First-principles data

* ScBr2 (Fm-3m): revPBE N(E) within ~0.2 eV of E_F 1.909 states/eV per atom, mean magnitude of the group velocity on the Fermi surface 1.270 10⁵ m/s
* C5Ge2Nb3Si4 (Cm): PBEsol density ρ 5.750 g/cm³, mean NN distance 1.974 Å, a-axis lattice constant 12.38 Å, lattice parameter b 3.102 Å, unit-cell parameter c 8.996 Å, lattice angle β of the conventional cell 94.27 °
* Ca2O6SnZr (P4/mmm): HSEsol calculated direct gap E_g,dir 4.568 eV
* Fe6Ni5Pt (P4/mmm), -0.8% uniaxial strain along [110]: PET-OMat-S (machine-learned potential) average volume per atom 11.7 Å³ per atom
* vacancy-ordered double perovskite rubidium hexachlorotellurate(IV), -3.6% biaxial strain in the (001) plane, other dimensions held: PBE mean NN distance 2.785 Å, d_min(Te–first shell) 2.551 Å, maximum first-shell Te–neighbour separation r_max 2.564 Å
* AgGaSeS (I212121): LAK average volume per atom 24.4 Å³ per atom
* BiO6Sr2Ta (Pmm2): r2SCAN calculated VBM–CBM gap 2.06 eV
* Hg2Te3Zn (C2), +2% biaxial strain in the (001) plane: LDA (remark: doubtful) average electron effective mass 0.40 m_e
* BaIPPb (Pmm2): PBE average volume per atom 48.9 Å³ per atom
* Nb2O10PTa (P-4): PBEsol formation energy -2.60 eV atom⁻¹
* h-boron nitride: r2SCAN calculated VBM–CBM gap 4.11 eV [lab value: band gap = 6.0 eV (hexagonal, direct)]
* Mg2N4SiSn (I-4): PBE+D3(BJ) calculated VBM–CBM gap 2.16 eV